First-principles data

When Mg4ZnIn5 in P-1 is calculated with r2SCAN, the unit cell dimension a is 5.410 Å, the unit cell dimension b is 6.307 Å and the lattice constant c is 7.177 Å.

We ran r2SCAN on cadmium on the indium site (Cd<sub>In</sub>) (site 2 of 2) in monoclinic CaIn<sub>2</sub>SnTe<sub>4</sub> in No. 10 (1 of 8 replaced) and found that its unit cell dimension a is 7.712 Å, its unit cell dimension b is 4.428 Å, its lattice constant c is 7.788 Å, its mean distance between the dopant and its 6 nearest neighbours is 3.085 Å and its lattice volume change on a per-atom basis is -0.480 %.

When germanium on the silicon site (Ge<sub>Si</sub>) in wurtzstannite Cu<sub>2</sub>ZnSiSe<sub>4</sub> (1 of 4 replaced) is calculated with r2SCAN, the unit cell dimension a is 7.764 Å, the unit cell dimension b is 6.787 Å, the lattice constant c is 6.465 Å, the mean distance between the dopant and its 4 nearest neighbours is 2.396 Å and the lattice volume change on a per-atom basis is 0.778 %.

We ran r2SCAN on SrPd3Ag2 in P6/mmm and found that its unit cell dimension a is 5.525 Å, its lattice constant c is 4.465 Å, its ρ<sub>calc</sub> is 8.759 g cm⁻³, its ⟨d<sub>NN</sub>⟩ is 2.818 Å and its average nearest-neighbor distance around Ag (CN = 6) is 2.744 Å.

When sulfur on the selenium site (S<sub>Se</sub>) in tetragonal Cu<sub>2</sub>PSe<sub>4</sub> in No. 121 (1 of 20 replaced) is calculated with r2SCAN, the unit cell dimension a is 5.655 Å, the lattice constant c is 9.780 Å, the mean distance between the dopant and its 3 nearest neighbours is 2.200 Å and the lattice volume change on a per-atom basis is -0.758 %.

When orthorhombic BaPbHf<sub>2</sub>O<sub>6</sub> in No. 44 is calculated with PBEsol, the unit cell dimension a is 5.853 Å, the unit cell dimension b is 8.256 Å and the lattice constant c is 5.910 Å.

When lead on the indium site (Pb<sub>In</sub>) in orthorhombic InAlS<sub>2</sub> in No. 62 (doped with 6.25% lead) is calculated with r²SCAN+rVV10, the unit cell dimension a is 7.861 Å, the unit cell dimension b is 3.683 Å, the lattice constant c is 13.04 Å, the mean distance between the dopant and its 2 nearest neighbours is 2.820 Å and the lattice volume change on a per-atom basis is -0.652 %.

When niobium on the lutetium site (Nb<sub>Lu</sub>) (site 2 of 2) in X1-Lu<sub>2</sub>SiO<sub>5</sub> (1 of 8 replaced) is calculated with HSE06, the unit cell dimension a is 9.061 Å, the unit cell dimension b is 6.596 Å, the lattice constant c is 6.630 Å, the mean distance between the dopant and its 7 nearest neighbours is 2.228 Å and the lattice volume change on a per-atom basis is -0.756 %.

When cadmium on the antimony site (Cd<sub>Sb</sub>) in tetragonal Zr<sub>4</sub>Bi<sub>2</sub>Sb in No. 122 (1 of 4 replaced) is calculated with r2SCAN, the unit cell dimension a is 8.742 Å, the lattice constant c is 8.797 Å, the mean distance between the dopant and its 8 nearest neighbours is 3.041 Å and the lattice volume change on a per-atom basis is -0.255 %.

We ran r2SCAN on germanium on the indium site (Ge<sub>In</sub>) (site 2 of 2) in rhombohedral BaIrIn<sub>2</sub> in No. 160 (1 of 16 replaced) and found that its unit cell dimension a is 4.672 Å, its lattice constant c is 17.91 Å, its mean distance between the dopant and its 6 nearest neighbours is 2.840 Å and its lattice volume change on a per-atom basis is -1.162 %.

We ran r2SCAN on gallium on the chromium site (Ga<sub>Cr</sub>) in rhombohedral MgCrO<sub>3</sub> in No. 148 (1 of 8 replaced) and found that its unit cell dimension a is 4.976 Å, its lattice constant c is 13.72 Å, its mean distance between the dopant and its 6 nearest neighbours is 1.998 Å and its lattice volume change on a per-atom basis is 0.330 %.

We ran r²SCAN+D3(BJ) on iodine on the selenium site (I<sub>Se</sub>) in rhombohedral Ga<sub>2</sub>SeS in No. 160 (1 of 7 replaced) and found that its unit cell dimension a is 3.687 Å, its lattice constant c is 23.73 Å, its mean distance between the dopant and its 3 nearest neighbours is 2.758 Å and its lattice volume change on a per-atom basis is 1.438 %.